Calculated properties

We ran DFT-r2SCAN on La3GeS2 [#164] and found that its DOS near E_F (about ±0.2 eV) is 0.383 states/eV per atom, its ħω_p (directional average) is 3.220 eV, its in-plane Drude plasma frequency is 3.195 eV, its Drude plasma frequency for light polarized along c is 3.270 eV, its mean ρ_0 × λ over crystal directions is 24.74 10⁻¹⁶ Ω m² and its product of resistivity and electron mean free path in the ab plane is 25.25 10⁻¹⁶ Ω m².
We ran LDA+SOC on Zr3TiO [Pm-3m] and found that its DOS near E_F (about ±0.2 eV) is 0.880 states/eV per atom.
When Ru2CuAl3 [#65] is calculated with DFT-HSE06, the DOS near E_F (about ±0.2 eV) is 0.224 states/eV per atom.
When BaRhAg2 [#166] is calculated with HSE03+SOC, the DOS near E_F (about ±0.2 eV) is 0.425 states/eV per atom and the Fermi-surface average of v_F is 5.778 10⁵ m/s.